First-principles data

CdMg<sub>5</sub>S<sub>6</sub> [C2/m], (10-1) surface plane, top layer CdMg5S6, then CdMg5S6, from the bulk band edges by DFT (r2SCAN) => ionization potential (IP) 5.36 eV
BaFe<sub>2</sub>P<sub>2</sub>O<sub>8</sub> [P1], (001) surface plane, top layer a half-occupied layer of Ba, then O, P and 3 O, from the bulk band edges by hybrid DFT (HSE06) => ionization potential (IP) 3.83 eV
Hf<sub>3</sub>Gd<sub>4</sub>O<sub>12</sub> [P-1], (01-2) surface plane, top layer 2 O, then O, from the bulk band edges by DFT (r2SCAN) => ionization potential (IP) 6.46 eV
MgCaGe [Pnma], (100) surface plane, top layer Ca, then Mg, from the bulk band edges by hybrid DFT (HSE06) => ionization potential (IP) 2.11 eV
C<sub>2</sub>H<sub>4</sub>LiO<sub>5</sub>P [P2<sub>1</sub>/c], (021) surface plane, top layer a half-occupied layer of H, then LiO, from the bulk band edges by r2SCAN+rVV10 => ionization potential (IP) 7.23 eV
AlCdCuS<sub>3</sub> [Cm], (010) surface plane, top layer AlCdCuS3, then AlCdCuS3, from the bulk band edges by DFT (r2SCAN) => ionization potential (IP) 5.07 eV
Sr<sub>2</sub>CuAs<sub>2</sub>O<sub>8</sub> [C2/m], (20-1) surface plane, top layer Sr, then O, from the bulk band edges by DFT (r2SCAN) => ionization potential (IP) 5.14 eV
BaH<sub>2</sub>TeO<sub>2</sub>F<sub>4</sub> [Pmn2<sub>1</sub>], (110) surface plane, top layer a half-occupied layer of H<sub>2</sub>F<sub>2</sub>, then F, from the bulk band edges by DFT (r2SCAN) => ionization potential (IP) 6.88 eV
InSiO<sub>3</sub> [P-31m], (10-10) surface plane, top layer 2 O, then Si, from the bulk band edges by DFT (r2SCAN) => ionization potential (IP) 7.78 eV
BaPr2MnS5 [I4/mcm], (001) surface, ending in half a plane of BaMn over 2 S, from the bulk band edges by DFT (r2SCAN) (remark: 4f levels left out) => ionization potential (IP) 3.58 eV
FeMnTe<sub>2</sub> [P-4m2], (001) surface plane, top layer Te, then MnFe, from the bulk band edges by hybrid DFT (HSE06) => ionization potential (IP) 5.57 eV
Y<sub>2</sub>SiO<sub>7</sub>C [P-1], (001) surface plane, top layer 2 O, then O, from the bulk band edges by DFT (r2SCAN) => ionization potential (IP) 7.06 eV